AtGaO6Ra (P312, No. 149) by r2SCAN => V_zz(Ra) -29.6 ×10²¹ V/m², quadrupole asymmetry parameter for radium 0.00, V_zz(Ga) 0.79 ×10²¹ V/m², quadrupole asymmetry parameter for gallium 0.00, size of the Ga NMR quadrupolar coupling C_Q 3.25 MHz, max. NQR freq. (Ga) 1.63 MHz
ludwigite-type BCoNi2O5 by r2SCAN+U => volume per atom 8.9 A^3/atom
CoCrO6Y2 (P2_1/c, No. 14) by r2SCAN+U shifted to the HSE06 gap => principal index of refraction at λ = 589 nm with vibration direction 21° from c 2.26, RI at 589 nm (vibration direction 13° from a) 2.28, n_b(589 nm) 2.30
Ga2PtZn (Cmcm, No. 63) by r2SCAN => elastic stiffness constant C44 8.9 GPa, elastic stiffness constant C55 70.6 GPa, elastic stiffness constant C66 39.8 GPa
LaSc2 (P-3m1, No. 164) by r2SCAN => per-atom electron population of the occupied La(5d) states 2.6, occupied La 5d band center relative to the Fermi level -0.99 eV, per-atom electron population of the occupied La(4f) states 0.1, occupied La 4f band center relative to the Fermi level -0.58 eV, per-atom electron population of the occupied Sc(3d) states 1.8, occupied Sc 3d band center relative to the Fermi level -0.81 eV
CsF6NaSn (P312, No. 149) by r2SCAN => basal-plane hole effective mass 18 m0, m_h* (∥ c) 7.2 m0
GdTbO2S (P3m1) by r2SCAN => conduction-band effective mass parallel to the ab plane 0.83 m0, electron m* (∥ c) 1.0 m0
Co2HfGa (Fm-3m) by r2SCAN => mean atoms-in-molecules (AIM) basin volume for Co 14.0 Å³, mean atoms-in-molecules (AIM) basin volume for Hf 12.7 Å³, mean atoms-in-molecules (AIM) basin volume for Ga 13.8 Å³
GeSc6Zn23 (Fm-3m, No. 225) by r2SCAN => per-atom electron population of the occupied Sc(3d) states 2.3, occupied Sc 3d band center relative to the Fermi level -1.73 eV, per-atom electron population of the occupied Zn(3d) states 10, occupied Zn 3d band center relative to the Fermi level -7.70 eV, per-atom electron population of the occupied Ge(4s) states 1.5, occupied Ge 4s band center relative to the Fermi level -8.46 eV
CrH2P3O10·2H2O (P2/c, No. 13) by HSE06 => theoretical band-gap energy 5.40 eV
AgP15 (P-1, No. 2) by r2SCAN+rVV10 => formation energy from the elements -0.01 eV per atom
C12F6I4 (P2_12_12, No. 18) by r2SCAN+rVV10 => average Bader charge of C 0.26 e, average Bader charge of I 0.25 e, average Bader charge of F -0.69 e
I6LiMnTl2 (P-1, No. 2) by HSE06 => largest magnitude of the magnetisation integrated over one Mn-centred atomic sphere 4.36 μ_B
CrMn2Rh9 (P4/mmm, No. 123) by r2SCAN => ρ × λ (worst axis) 17.0 ×10⁻¹⁶ Ω m², current spin polarization -7 %
Ba5V5O14 (C2/m) by r2SCAN+U => effective mass of electrons at an angle of 4° to the crystallographic a axis 6.2 m0, m_e* along b 7.4 m0, conduction-band effective mass at 4° from the normal to the (001) plane 8.9 m0
Ba3Bi4Pd4 (Immm, No. 71) by r2SCAN+rVV10 => density of states at the Fermi energy including spin-orbit interaction 0.44 per eV per atom
IrNi3Rh4 (C2/m, No. 12) by r2SCAN => shortest Ni–Rh bond length 2.57 Å, shortest Rh–Ir bond length 2.62 Å
Cs3S6Sc2U (C2/m, No. 12) by r2SCAN+rVV10 => volume per atom 27.1 A^3/atom
Ni2O6PdTi (R3, No. 146) by r2SCAN+U => formation energy from the elements -1.62 eV per atom
ordered Ta2.5Nb2.5Si3 (Cm, No. 8) by r2SCAN => density of states at the Fermi energy including spin-orbit interaction 0.44 per eV per atom, spin-orbit-corrected cohesive energy E_coh 6.74 eV per atom
BMn2Pt6 (Fm-3m, No. 225) by r2SCAN => elastic stiffness constant C11 293 GPa, elastic stiffness constant C12 180 GPa, elastic stiffness constant C44 58.6 GPa
KZnRhF6 (Imma) by r2SCAN shifted to the HSE06 gap => refractive index n (λ → ∞) 1.56, ε_∞ 2.44, real part of the complex refractive index at 589 nm 1.59, optical birefringence (λ → ∞) 0.052, optical anisotropy Δn (589 nm) 0.072, Abbe number V_d 30
K2ZnCr2O8·2H2O (C2/c, No. 15) by r2SCAN => average Bader charge of K 0.89 e, average Bader charge of Zn 1.46 e, average Bader charge of Cr 2.19 e, average Bader charge of O -1.01 e, average Bader charge of H 0.63 e
Al3Si2Tb2 (C2/m, No. 12) by r2SCAN => V_zz(Si) 2.02 ×10²¹ V/m², quadrupole asymmetry parameter for silicon 0.62